When tetrakis(dimethylamido)hafnium adsorbed on methylated amorphous SiO2 (a model of SiOCH), with 2.8 Si-CH3 and 1.4 OH per nm² (1.45 nm² cell) is calculated with transition-state theory on r²SCAN+rVV10 (remark: not checked against measurements; one patch of a glass that a learned potential made; the slab may have a lower form), the Arrhenius activation energy for molecular desorption (250 °C) is 1.08 eV, the log10(ν_des / s⁻¹) for desorption of the intact molecule at 250 °C is 22.2, the common logarithm of k_des in s⁻¹ for the molecularly adsorbed species leaving intact at 150 °C is 9.4 and the common logarithm of k_des in s⁻¹ for the molecularly adsorbed species leaving intact at 250 °C is 11.9.